{"compound": "SrLiKBr4", "space_group": "P2_1/m, #11", "method": "r2SCAN+rVV10", "electrons per atom (filled shells, K 3p)": 6.0, "band centre from the valence band top (filled shells, K 3p) [eV]": -12.09, "electrons per atom (filled shells, Br 4p)": 5.8, "band centre from the valence band top (filled shells, Br 4p) [eV]": -1.26}